DFT results

1. ScIr3B2 [P6/mmm]: GGA-PBEsol D(E) averaged from about 0.2 eV below to about 0.2 eV above EF 0.306 states/eV per atom, unscreened plasma energy averaged over polarisation directions 3.932 eV, free-carrier plasma energy in the ab plane 4.015 eV, ħω_p,c 3.759 eV, ρ × λ (directional average) 19.21 10⁻¹⁶ Ω m², basal-plane ρλ 22.61 10⁻¹⁶ Ω m²
2. PtCu2Al3 [Cmmm]: HSE D(E) averaged from about 0.2 eV below to about 0.2 eV above EF 0.210 states/eV per atom